First-principles data

Formula	Symmetry	System	Method	Change in volume [%]
NbSn2SSe5	P3m1	at 3 GPa	r²SCAN+D3(BJ)	-6.912
BaAl2NbO6	I-42m	at 4 GPa	r²SCAN	-1.971
Zr4GaB	P4/mcc	at 10 GPa	r²SCAN	-7.021
In4GaSb5	R-3m	at 3 GPa	r²SCAN	-4.648
Mn2S3	R-3c	at 6 GPa	GGA-PBEsol	-5.370
NiSb4Te7	P-3m1	at 6 GPa	r²SCAN+rVV10	-11.23
Sn8Si7C	R3m	at 4 GPa	r²SCAN	-5.271
RaMnTeO6	P312	at 6 GPa	GGA-PBEsol	-5.337
Bi2RuTiO6	R-3m	at 6 GPa	r²SCAN	-4.423
CaF2	P63/mmc	at 12 GPa	HSE	-13.10
La2Ir3GaSi4	P-4m2	at 1.5 GPa	r²SCAN	-0.955
Cu2NiSn	R3m	at 10 GPa	r²SCAN	-5.769
CoNiGe2Si2	R3m	at 7.5 GPa	r²SCAN	-4.355
Cr3Mo3Si2	R-3	at 5 GPa	r²SCAN	-1.809
Bi3S3O2	I4/mmm	at 4 GPa	HSE06+D3	-4.955
hexagonal ZrO	-	at 5 GPa	r²SCAN	-2.240
InGaSTe	Ima2	at 4.5 GPa	r²SCAN	-13.96
CdPbSeTe	P4/nmm	at 3 GPa	r²SCAN	-5.747
α-KrF2	-	at 1.5 GPa	HSE06+D3	-11.00
tetragonal urea (CH4N2O)	-	at 6 GPa	HSE06+D3	-17.00
PbCdSe2	P3m1	at 4 GPa	HSE	-8.633
BaSnO3	R-3	at 5 GPa	HSE	-4.445
Mo5Al2C2N	R-3m	at 5 GPa	r²SCAN	-2.131
C2H6Zn	P21/c	at 2 GPa	HSE06+D3	-15.12